First-principles data

r2SCAN gives K$_{2}$Hf(PO$_{4}$)$_{2}$ (space group P$\bar{3}$) a stiffness coefficient c$_{15}$ of 0.6 GPa.

r2SCAN predicts that Rh$_{2}$AlSi (space group Cmcm) has a stiffness coefficient c$_{11}$ of 331 GPa, a stiffness coefficient c$_{12}$ of 94.3 GPa, a stiffness coefficient c$_{13}$ of 135 GPa, a stiffness coefficient c$_{22}$ of 341 GPa, a stiffness coefficient c$_{23}$ of 180 GPa and a stiffness coefficient c$_{33}$ of 410 GPa.

r²SCAN+U gives cobalt carbonate (CoCO$_{3}$) (space group Pnma) a stiffness coefficient c$_{11}$ of 158 GPa, a stiffness coefficient c$_{12}$ of 79.9 GPa, a stiffness coefficient c$_{13}$ of 101 GPa, a stiffness coefficient c$_{22}$ of 218 GPa, a stiffness coefficient c$_{23}$ of 114 GPa and a stiffness coefficient c$_{33}$ of 193 GPa.

r²SCAN+U gives NiCO$_{4}$ (space group P2$_{1}$) a stiffness coefficient c$_{44}$ of 32.7 GPa, a stiffness coefficient c$_{55}$ of 28.2 GPa, a stiffness coefficient c$_{66}$ of 22.3 GPa, a stiffness coefficient c$_{15}$ of 0.2 GPa, a stiffness coefficient c$_{25}$ of 9.3 GPa and a stiffness coefficient c$_{35}$ of -7.1 GPa.